With r²SCAN, we obtain for Hg substituting for Ga (site 1 of 2) in monoclinic Ga2S3 (Cc) (1 in 16) a lattice constant a of 11.33 Å, a lattice constant b of 6.452 Å, a lattice constant c of 7.061 Å, a mean distance from the doped site to its 4 nearest neighbours of 2.531 Å and a change in volume per atom of 0.958 %.
Calculations on a (001)-oriented film of SrS (thickness ~15 Å, Pb replacing the outermost Sr atoms) with HSEsol yield an ionization potential of 5.03 eV.